DFT results

With r2SCAN meta-GGA, we obtain for β1-Ni3Si a mean Fermi velocity of 1.703 10⁵ m/s.
With DFT (PBEsol), we obtain for TaWRu2 (Pmmm, orthorhombic) (at 20 GPa) a lattice constant a of 2.815 Å, a lattice constant b of 3.593 Å, a lattice constant c of 5.603 Å, a density of 16.61 g/cm³, a mean distance to the nearest neighbour of 2.672 Å and a shortest distance from Ta to its first shell of neighbours of 2.691 Å.
With DFT (PBE), we obtain for HfZrN2 (P-6m2, hexagonal) (-1.6% biaxial strain in the (0001) plane) a calculated band gap of 0.0 eV.
Calculations on Hf2VNb3N6 (P3m1, trigonal) with DFT (PBE) (remark: doubtful: it includes the strain energy of another functional's geometry) yield a formation energy of -1.3 eV per atom.